We ran DFT-r2SCAN on NbPd₈ (I4/mmm) and found that its unscreened plasma energy ħω_pl is 4.8 eV, its root mean square electron velocity on the Fermi surface is 0.46 ×10⁶ m/s, its electronic density of states N(EF) for both spin directions is 0.62 per eV per atom, its electron-phonon coupling parameter λep is 0.17, its transport EPC parameter is 0.17 and its median phonon energy weighted by α_tr²F(ω)/ω is 16 meV.